Q: What does HSE06+D3(BJ) give for HfTe (space group #129) ((001) biaxial strain, ε = +3.6%) (remark: doubtful: it relaxed to a cell whose proportions differ from the given one's by over 8%)?
A: The density of states within about 0.2 eV of the Fermi energy is 0.348 states/eV per atom, the avg. Fermi velocity vF is 3.623 10⁵ m/s, the ΔE vs. the undeformed cell is 36.49 meV atom⁻¹ and the mean in-plane stress σ∥ (positive = tensile) is 7.450 GPa.

Task: estimate the PET-OMAD-S (machine-learned potential) result for In4BiS3 (space group I4/mmm).
Answer: volume 23.9 Å3/atom